DFT results

TiNbC$_{2}$ (R$\bar{3}$m, No. 166) | revTPSS | density of electronic states g(E) within roughly 0.4 eV on either side of the Fermi level 0.316 states/eV per atom
beta′-AgZn | vdW-DF2 (remark: doubtful) | density of electronic states g(E) within roughly 0.4 eV on either side of the Fermi level 0.229 states/eV per atom
Sc$_{4}$Ir$_{7}$Si$_{6}$ (Im$\bar{3}$m, No. 229), neutral He interstitial, 34-atom supercell | PBEsol | density of electronic states g(E) within roughly 0.4 eV on either side of the Fermi level 0.409 states/eV per atom
Mg4AlSb (R-3m) | PBEsol (remark: doubtful) | density of electronic states g(E) within roughly 0.4 eV on either side of the Fermi level 0.221 states/eV per atom
IrNiSi$_{2}$ (Pmm2, No. 25) | PBEsol | density of electronic states g(E) within roughly 0.4 eV on either side of the Fermi level 0.275 states/eV per atom
Si$_{2}$CGe (Cm, No. 8), B at the C position (site 1 of 3), 16.7% B-doped | PBE | density of electronic states g(E) within roughly 0.4 eV on either side of the Fermi level 0.119 states/eV per atom
KMn$_{2}$As$_{2}$ (I4/mmm, No. 139), Co at the Mn position, 1 of 10 replaced | PBE | density of electronic states g(E) within roughly 0.4 eV on either side of the Fermi level 0.558 states/eV per atom | spin polarization ratio near the Fermi energy 11.13 % | net spin magnetisation per cell 0.260 μ_B | maximum site-projected spin moment 3.058 μ_B
NiGaS$_{2}$BrCl, sheet | r²SCAN | density of electronic states g(E) within roughly 0.4 eV on either side of the Fermi level 0.321 states/eV per atom | maximum site-projected spin moment 0.176 μ_B | E$_{mix}$ (reference: NiGaS$_{2}$Br$_{2}$ and NiGaS$_{2}$Cl$_{2}$ sheets of the same type) -1.651 meV/atom
ZnGeFe$_{4}$O$_{8}$ (F$\bar{4}$3m, No. 216) | rSCAN | density of electronic states g(E) within roughly 0.4 eV on either side of the Fermi level 0.350 states/eV per atom | spin polarization ratio near the Fermi energy -99.97 % | maximum site-projected spin moment 3.902 μ_B
CsCl-type RuTi, Zn at the Ti position, 6.25% Zn-doped | r²SCAN | density of electronic states g(E) within roughly 0.4 eV on either side of the Fermi level 0.252 states/eV per atom
SrAl4 (I4/mmm), Zn substituting for Al (4-fold site), 1 in 20 | WC | density of electronic states g(E) within roughly 0.4 eV on either side of the Fermi level 0.275 states/eV per atom
WRh3 (P63/mmc), under +1% of biaxial strain in the (0001) plane | PW91 | density of electronic states g(E) within roughly 0.4 eV on either side of the Fermi level 0.735 states/eV per atom
PdNiGeSi (P2$_{1}$, No. 4), Pt at the Ni position, 1 of 8 replaced | r²SCAN | density of electronic states g(E) within roughly 0.4 eV on either side of the Fermi level 0.316 states/eV per atom
Ga$_{6}$N$_{5}$P (P3m1, No. 156) | r²SCAN | density of electronic states g(E) within roughly 0.4 eV on either side of the Fermi level 0.037 states/eV per atom
TiIrO$_{4}$ (Cmmm, No. 65), neutral vacant Ti site, 24-atom supercell | PBE | density of electronic states g(E) within roughly 0.4 eV on either side of the Fermi level 0.567 states/eV per atom
WZrS$_{4}$ (P$\bar{6}$m2, No. 187) | GFN1-xTB (tight binding) (remark: doubtful: it relaxed to a cell whose proportions differ from the given one's by over 8%) | density of electronic states g(E) within roughly 0.4 eV on either side of the Fermi level 0.309 states/eV per atom